CsPuAu2Sb2 (space group P-3m1) by r2SCAN+rVV10 -> absolute value of eQV_zz/h at the gold nucleus 489 MHz, maximum gold nuclear quadrupole resonance (NQR) frequency 245 MHz, EFG asymmetry parameter η at the Sb site 0.05
orthorhombic RbFeO2 by r2SCAN meta-GGA -> magnon bandwidth 176 meV, fastest spin-wave speed 55 km s⁻¹
Ir2O2F3 (space group No. 15) by r2SCAN meta-GGA -> electric field gradient (EFG) Vzz at iridium nuclei 6.89 ×10²¹ V/m², EFG asymmetry parameter η at the Ir site 0.72, absolute value of eQV_zz/h at the iridium nucleus 136 MHz, maximum iridium nuclear quadrupole resonance (NQR) frequency 73.6 MHz
Pbca PdSe2(001) on F-43m SiGe(110) by r2SCAN+rVV10 with HSE06 band edges -> band offset CBM(film) − CBM(substrate) -0.05 eV
calcium gold antimonide (Ca2AuSb) (space group No. 123), 197Au Mössbauer parameters by r2SCAN+rVV10 -> nuclear quadrupole splitting of Au -1.32 mm/s, electric field gradient (EFG) Vzz at gold nuclei -12.4 ×10²¹ V/m², EFG asymmetry parameter η at the Au site 0.00
Li2Mn2Cl7 (space group C2/m) by r2SCAN+U+rVV10 shifted to the HSE06 gap -> refractive index n (λ = 589 nm) 1.09
Nb-Mn-Rh compound Nb2MnRh3 (space group No. 65) by r2SCAN + SOC -> orbital moment per Mn atom (M ∥ c) 0.011 Bohr magnetons, Nb orbital moment for magnetization along the a axis -0.008 Bohr magnetons, Mn orbital moment for magnetization along the a axis 0.013 Bohr magnetons
BaMo2O5(SeO3)2 (space group Cmc21), at 300 K by r2SCAN meta-GGA -> lattice thermal conductivity (kL) 1.2 W/(m K), isotope-pure lattice thermal conductivity (LTC) 1.2 W/(m K), lattice thermal conductivity including grain-boundary scattering (100 nm grains) 1.1 W/(m K), thermal diffusivity of the lattice 0.58 mm²/s, anharmonic linewidth/frequency (heat-capacity-weighted, %) 4.0
Na2PtIr2S6 (space group C2/m), 193Ir Mössbauer spectrum by r2SCAN meta-GGA -> nuclear quadrupole splitting of Ir 1.71 mm/s, electric field gradient (EFG) Vzz at iridium nuclei 11.0 ×10²¹ V/m², EFG asymmetry parameter η at the Ir site 0.20
strontium gallium oxide (Sr3Ga4O9) (space group No. 2), magnesium-on-gallium substitution, 2i, frac. coords. 0.39 0.17 0.8, growth conditions minimizing the defect's E_form by r2SCAN with HSE06 band edges -> ΔHf (EF = E_VBM + Eg/2) 0.72 eV
Zn2P2S6 (space group No. 12) by r2SCAN+rVV10 -> u_rms(Zn) along a at 298 K 0.119 Å, r.m.s. amplitude of vibration of zinc parallel to the b axis at 298 K 0.118 Å, square root of the c-axis mean-square displacement (MSD) of Zn at 298 K 0.164 Å, u_rms(P) along a at 298 K 0.080 Å, r.m.s. amplitude of vibration of phosphorus parallel to the b axis at 298 K 0.080 Å, square root of the c-axis mean-square displacement (MSD) of P at 298 K 0.108 Å
tetragonal GeO2(110)/orthorhombic Ba3P4(110) junction by r2SCAN+rVV10 -> interfacial dipole 3.29 eV
orthorhombic ZnSb(010) on top of rhombohedral RbTbS2(10-14) by r2SCAN+rVV10 with HSE06 band edges (remark: 4f levels left out; this method missed its lab check) -> band offset CBM(film) − CBM(substrate) -0.60 eV
NbCrB3 (space group Cmcm) by r2SCAN + SOC -> orbital moment of Cr with magnetisation in the [0 0.17 1] direction -0.004 Bohr magnetons, orbital moment of Cr with magnetisation in the [0 −0.16 1] direction -0.003 Bohr magnetons
Ca-Pt-Zn compound CaPt2Zn4 (space group No. 136) by r2SCAN meta-GGA -> electric field gradient (EFG) Vzz at platinum nuclei 29.1 ×10²¹ V/m², EFG asymmetry parameter η at the Pt site 0.27
Rb2U2SnTe6 (space group C2/m) by r2SCAN+rVV10 shifted to the HSE06 gap -> refractive index n (λ = 589 nm) 1.78
Ni3Ir (space group Pnma) by r2SCAN meta-GGA -> electric field gradient (EFG) Vzz at iridium nuclei -2.25 ×10²¹ V/m², EFG asymmetry parameter η at the Ir site 0.34, absolute value of eQV_zz/h at the iridium nucleus 44.5 MHz, maximum iridium nuclear quadrupole resonance (NQR) frequency 22.7 MHz
Mg2AuInSe4 (space group I-42m) by r2SCAN+rVV10 -> electric field gradient (EFG) Vzz at gold nuclei 2.68 ×10²¹ V/m², EFG asymmetry parameter η at the Au site 0.00
TiN(001) on Si3N4(10−10) (α-silicon nitride structure) by r2SCAN+rVV10 with HSE06 band edges -> ΦBn 3.29 eV
sodium thallium osmium oxide (Na2Tl2OsO6) (space group No. 12) by r2SCAN shifted to the HSE06 gap -> refractive index n (λ = 589 nm) 2.15
Ba-Rh-Ir compound Ba8RhIr2 (space group No. 12), 193Ir Mössbauer parameters by r2SCAN+rVV10 -> nuclear quadrupole splitting of Ir 1.39 mm/s, electric field gradient (EFG) Vzz at iridium nuclei 8.13 ×10²¹ V/m², EFG asymmetry parameter η at the Ir site 0.84
silver bismuth rhodium oxide (AgBi2RhO6) (space group No. 146) by r2SCAN meta-GGA -> √⟨u²⟩ per Cartesian component for Ag at 298 K 0.132 Å, √⟨u²⟩ per Cartesian component for Bi at 298 K 0.081 Å, √⟨u²⟩ per Cartesian component for Rh at 298 K 0.073 Å, √⟨u²⟩ per Cartesian component for O at 298 K 0.104 Å
Y8NiAu2 (space group C2/m) by r2SCAN meta-GGA -> electric field gradient (EFG) Vzz at gold nuclei -21.8 ×10²¹ V/m², EFG asymmetry parameter η at the Au site 0.57
ZnGeAsP (space group R3m), holes by HSE06 + SOC -> S (600 K, doping 1e+18 cm⁻³) -27 μV K⁻¹, S (600 K, doping 1e+19 cm⁻³) 63 μV K⁻¹, S (600 K, doping 1e+20 cm⁻³) 172 μV K⁻¹, S (600 K, doping 1e+21 cm⁻³) 57 μV K⁻¹